First-principles data

Crystal & System & Theory & Remark & Bader charge of F (with the core hole, counting its charge) [e] & Adsorbate's gain of Bader electrons with the core hole (which overstates the charge transfer) \\
\hline
monoclinic HfO₂(-111) hydroxylated to 2.3 bridged and 2.3 terminal OH groups/nm² & F atom (bonded to S, and to Hf of the surface) of intact adsorbed SF6, surface coverage 0.76 nm⁻² & r²SCAN on r²SCAN+rVV10 geometries & less sure, as electrons probably drifted into a level that the hole pulls down & 0.02 & 0.09 \\